{"compound": "glassy InGaZnO4", "system": "Ga atom (bonded to 4 O; to 5 O without the defect; 3.66 Å from the defect) at an O vacancy holding one H (charge +1; as H on metal; the missing O was bonded to 2 Ga and 1 Zn; nearest metals Ga at 1.8 Å, Zn at 2.0 Å, Ga at 2.8 Å, Zn at 3.2 Å and In at 3.3 Å)", "method": "HSE06 on r2SCAN geometries", "remark": "such values missed their lab check; a learned potential made the glass", "⁷¹Ga QCC (C_Q) [MHz]": 23.1}
{"compound": "initially unpassivated ruthenium (0001) surface with nitrogen adsorbed to an areal density of 5.3 atoms/nm²", "system": "removal of one surface atom as Ru(g), 0.76 nm² surface cell", "method": "r2SCAN+rVV10", "remark": "not checked against measurements; an upper bound", "ΔE_rem (minimum over sites found, any ligands supplied by the surface) [eV]": 8.59}
{"compound": "amorphous SiO2 with 4.1 OH per nm²", "system": "reaction O-H* + MoCl5 → O-MoCl4* + HCl at a full inhibitor layer of ethanol (bound by EtOH + OH* → C2H5O* + H2O; 3.4 per nm²), 1.45 nm² cell", "method": "HSE06-D3(BJ)//r2SCAN+rVV10", "remark": "not checked against measurements; one patch of a glass that a learned potential made; other bonds change too; the slab has a lower form", "reaction energy from the separated reactants to the adsorbed products [eV]": 0.65, "ΔE_r for non-interacting reactants going to non-interacting products [eV]": -0.01}
{"compound": "hexagonal titanium silicide (Ti5Si3)", "space_group": "P63/mcm", "system": "site-exchange disorder, chemical long-range order 0.76 on a scale from 0 for random to 1 for ordered, stationary atoms, mean over directions", "method": "LDA + Kubo-Greenwood on PBEsol geometries", "remark": "not checked against measurements; may be somewhat high, as the method gives the perfect crystal a resistivity too; the host has few or slow carriers, so it may be off severalfold", "ρ_res [μΩ·cm]": 191}
{"compound": "zinc-blende AlP", "space_group": "F-43m", "system": "Si on P's site", "method": "hybrid DFT (HSE06)", "remark": "not checked against measurements", "emission linewidth at 300 K for electron capture by the 0 charge state [eV]": 0.38}
{"compound": "a free-standing (010) film of 6 cation layers cut from polar orthorhombic (Pca21) HfO2", "system": "polar axis c, with 1 × (O replaced by NH) on each face per 26 Å² cell", "method": "r2SCAN+rVV10", "remark": "not checked against measurements", "mean d(M–NH) for surface NH bonded to 2 cations [Å]": 2.14, "⟨q_Bader⟩ of μ_2-NH at the surface [e]": -1.17, "mean surface M–(μ_2-O) bond distance [Å]": 2.03, "mean Bader charge of 2-coordinate oxygen at the surface [e]": -1.29, "mean surface M–(μ_3-O) bond distance [Å]": 2.09, "mean Bader charge of 3-coordinate oxygen at the surface [e]": -1.32}
{"compound": "Σ5 (310)[001] symmetric tilt grain boundary in rock-salt HfN", "method": "r2SCAN + Landauer transport", "remark": "this method missed its lab check on pure metals' clean boundaries; a lower structure may exist; may not be converged", "area-normalized resistance [fΩ m²]": 1.92, "1 − T̄ (T̄ = mean electron transmission probability) [%]": 68.0, "area-normalised Landauer conductance, G/A [×10¹⁵ S/m²]": 0.3536}
{"compound": "wz-ZnO:Li,Sc with 8.33% Li and 8.33% Sc as percentages of all cation sites", "system": "zero external stress, random alloy modelled by one Zn40Li4Sc4O48 SQS", "method": "DFT (r2SCAN)", "remark": "not checked against measurements", "unit-cell parameter a [Å]": 3.263, "unit-cell parameter c [Å]": 5.155}
{"compound": "Cu2O(100) with 5.6×10¹⁴ cm⁻² bridging OH (copper native oxide model)", "system": "HfCl4 adsorbed on a full inhibitor layer of aniline (bound by aniline + OH* → C6H6N* + H2O; 4.2 per nm²), less one molecule per cell,, 1.43 nm² supercell", "method": "transition-state theory on optB88-vdW//r2SCAN+rVV10", "remark": "not checked against measurements; with estimated vibrations", "activation energy for molecular desorption from the Arrhenius equation at 250 °C [eV]": 1.24, "log10 of the rate constant for non-dissociative desorption in s⁻¹ at 150 °C": 2.4, "log10 of the rate constant for non-dissociative desorption in s⁻¹ at 250 °C": 5.3, "log10 of the rate constant for non-dissociative desorption in s⁻¹ at 350 °C": 7.2}
{"compound": "the gas-phase dissociative electron attachment e⁻ + Hf(MeCp)2Me(OMe) → Hf(MeCp)Me(OMe) + MeCp⁻", "method": "ωB97M-V//ωB97X-D3(BJ)", "remark": "not checked against measurements", "thermodynamic threshold energy at 0 K [eV]": 2.54}
{"compound": "c-Si", "system": "Si vacancy next to a Li interstitial defect, charge +1, spin 1, about Cs symmetry, nucleus: Si with 4 Si at 2.35 to 2.36 Å, 3.66 Å from the atom with the most spin, mean of 2 alike", "method": "hybrid DFT (HSE06)", "remark": "the isotropic part lacks core polarization", "smallest-magnitude principal value of the ²⁹Si hyperfine tensor [MHz]": -6.49, "²⁹Si principal hyperfine coupling constant (intermediate in magnitude) [MHz]": -6.78, "silicon-29 hyperfine interaction along the principal axis of strongest coupling [MHz]": -14.0}
{"compound": "amorphous In-Ga-Zn-O (In:Ga:Zn = 3:1:2)", "system": "In atom (bonded to 5 O; 2.83 Å from the defect) at interstitial H (charge -1; as a hydroxyl; nearest metals In at 2.7 Å, In at 2.8 Å, In at 2.8 Å, Ga at 2.9 Å and Zn at 3.3 Å)", "method": "HSE06 on r2SCAN geometries", "remark": "such values missed their lab check, which had only other elements; a learned potential made the glass; it may ionize in a larger cell; metals trap two of the electrons, and in HSE06 such forms are almost never as stable as charge +1", "¹¹⁵In quadrupole coupling C_Q (eQV_zz/h) [MHz]": -292}
{"compound": "bare Ir(111)", "system": "surface Ir atom (bonded to 9 Ir, and to N of the adsorbate; 0.3 Å above the adsorbate-free surface's top heavy atom; one of 3 alike) beside intact adsorbed ZrCp(NMe2)3, coverage 0.98 per nm²", "method": "r2SCAN ΔSCF on r2SCAN+rVV10 geometries", "remark": "its lab check passed, but had no case like this; at best metastable, as a reacted form is lower", "Ir 4f7/2 core-level binding energy relative to E_F (calibrated against one experimental peak) [eV]": 60.62, "XPS chemical shift of Ir 4f7/2 from the substrate component [eV]": -0.19, "initial-state contribution to the substrate-referenced iridium 4f7/2 binding-energy shift [eV]": -0.30, "core-hole screening contribution to the Ir 4f7/2 BE shift relative to the substrate signal [eV]": 0.11}
{"compound": "Ge-I", "system": "substitutional Se impurity, net magnetization 0 μB (q = +2), 1 μB (q = +1)", "method": "hybrid DFT (HSE06)", "remark": "such energies were too low in their lab check", "vertical luminescence energy for conduction-band electron capture, initial defect charge +2 [eV]": 0.47, "E_abs for electron photoemission to the conduction band from q = +1 (vertical) [eV]": 0.52, "E_em for hole capture at q = +1 (vertical, if radiative) [eV]": 0.28, "vertical optical transition energy for hole ionization at q = +2 [eV]": 0.33}
{"compound": "the bcc W(110) / 4 atomic planes of bcc Ta(110) / hcp Ru(0001) junction", "system": "listed from the bottom up, matched at 5:5:6 surface cells, strained by up to 2.7%, each crystal's close-packed rows turned from the last one's by 0° then 19°", "method": "RPBE", "remark": "the same calculation in r2SCAN missed its lab check; an idealized interface", "work of adhesion (between the lower W and the Ta) [J/m²]": 5.68, "Dupré work of adhesion of the Ta/upper Ru interface [J m⁻²]": 4.39}
{"compound": "unsupported (011) nanosheet comprising 12 cationic layers of orthorhombic Pca21-ZrO2", "system": "polarized along c, with F⁻ adsorbates on the positive surface and fluorine substituted for oxygen on the negative, each at a coverage of 1 per 38 Å²", "method": "r2SCAN+rVV10", "remark": "not checked against measurements", "bond length averaged over cation layer 7 counting inward from the face toward which the polarization points [Å]": 2.148, "bond length averaged over cation layer 8 counting inward from the face toward which the polarization points [Å]": 2.148, "bond length averaged over cation layer 9 counting inward from the face toward which the polarization points [Å]": 2.147, "bond length averaged over cation layer 10 counting inward from the face toward which the polarization points [Å]": 2.145, "bond length averaged over cation layer 11 counting inward from the face toward which the polarization points [Å]": 2.150, "bond length averaged over cation layer 12 counting inward from the face toward which the polarization points [Å]": 2.088}
{"compound": "supported Mg_6 cluster on bare c-TaN(100) with a distorted substrate", "system": "most stable cluster geometry obtained, surface reaction not included", "method": "RPBE", "remark": "the same calculation in r2SCAN+rVV10 missed its lab check; a larger cell may hold a lower, longer shape; a soft, vacancy-free slab, unlike the real crystal", "E_b = [n E_adatom/slab − E_cluster/slab − (n − 1) E_slab]/n [eV]": 0.48, "energy to remove one atom from the cluster as an isolated adatom [eV]": 0.85, "energy per atom above the bulk-metal reference [eV]": 0.17, "mean adsorption energy per atom relative to free atoms (positive = exothermic) [eV]": 1.16, "fragmentation energy into adsorbed clusters of 4 and 2 atoms [eV]": 0.89, "fragmentation energy into adsorbed clusters of 3 and 3 atoms [eV]": 0.64}
{"compound": "the reaction Ru(C2H5)Cp(CO)2(g) → Ru(s) + 11/2 C(s) + CO2(g) + 5/2 CH4(g)", "method": "optB88-vdW//rev-vdW-DF2", "remark": "this method missed its lab check, putting depositions too far uphill", "reaction energy from total electronic energies [eV]": -3.78, "Gibbs free energy of reaction at 200 °C and 1 bar partial pressure of each gas [eV]": -5.14, "Gibbs free energy of reaction at 300 °C and 1 bar partial pressure of each gas [eV]": -5.40, "Gibbs free energy of reaction at 400 °C and 1 bar partial pressure of each gas [eV]": -5.64}
{"compound": "monoclinic hafnium zirconium oxide (HfZrO4)", "space_group": "Pc", "system": "Ge substituting for Hf, ordered alloy, ground-state structure in each charge state", "method": "hybrid DFT (HSE06)", "remark": "not checked against measurements", "change in defect formation energy at -1.5% volumetric strain under hydrostatic deformation, charge state -2, Fermi level at the VBM [meV]": 195, "change in defect formation energy at +1.5% volumetric strain under hydrostatic deformation, charge state -2, Fermi level at the VBM [meV]": -185, "formation energy at -2% (001) biaxial strain relative to the unstrained crystal, charge state -2, Fermi level at the valence band maximum [meV]": 318, "formation energy at +2% (001) biaxial strain relative to the unstrained crystal, charge state -2, Fermi level at the valence band maximum [meV]": -379, "formation energy relative to the unstrained crystal at -1% strain under [100] uniaxial stress, charge -2, Fermi energy at the valence band edge [meV]": 10, "formation energy relative to the unstrained crystal at +1% strain under [100] uniaxial stress, charge -2, Fermi energy at the valence band edge [meV]": -18}
{"compound": "amorphous SiO2 with one OH group to six Si (modelled as Si36O75H6)", "system": "reaction Si-O + H2O → Si-OH + H-O of one molecule with one Si-O bond, at one 1.62 Å bond picked as typical, with the attacked Si bonded to 4 O, and the leaving O to 2 Si at an angle of 142° to the bond", "method": "rev-vdW-DF2 on r2SCAN+rVV10 geometries", "remark": "not checked against measurements; the glass is a bond-switching model", "initial-state energy (molecule next to the bond) referenced to the free gas and the bare glass [eV]": -0.68}
{"compound": "the reaction CCCCC* → CCCC* + C* on Mo(321)", "method": "rev-vdW-DF2", "remark": "this method missed its lab check", "forward activation barrier from the adsorbed reactant [eV]": 0.73}
{"compound": "the aqueous cleavage of the Si-N bond of SiF3-NHSiH3 (a cluster model of silicon nitride) by water (helped by F⁻)", "system": "3 further explicit waters, etchant at 1 mol/L, an alternative to the lowest path found, associative path", "method": "ωB97M-V/SMD//B3LYP-D4", "remark": "this method missed its lab check; ωB97M-V's Si-N barriers are far below those from measured etch rates", "ΔG‡(25 °C, largest rise from reactants or any earlier minimum) [kJ mol⁻¹]": 24.0}
{"compound": "a free-standing (01-11) film of 6 cation layers cut from hexagonal (P-3m1) La2O3", "system": "indexed on a 3.9 × 3.9 × 6.1 Å cell, 2×1 cell, with 1 NH3 taken up on each face per 55 Å² cell", "method": "LDA on r2SCAN+rVV10 geometries", "remark": "not checked against measurements", "γ_surf (mean of both faces, relative to the crystal and free NH3 at 0 K) [J m⁻²]": 0.60, "energy relative to the bulk hexagonal (P-3m1) phase and free NH3 at 0 K [meV per cation]": 172.3, "mean NH3 uptake energy per molecule, relative to the adsorbate-free film (negative if downhill) [eV]": -0.854}
{"compound": "hexagonal Zr", "space_group": "P63/mmc", "system": "O at a vacancy trap site, vacancy creation plus O insertion beside 5 Zr, H2O dissociating to supply O and give off H2", "method": "RPBE on rescaled r2SCAN geometries", "remark": "not checked against measurements; a site further from the vacancy may bind it more", "solution energy without ZPE correction [eV]": -0.72, "energy of dissolution (r2SCAN ZPVE included) [eV]": -0.94}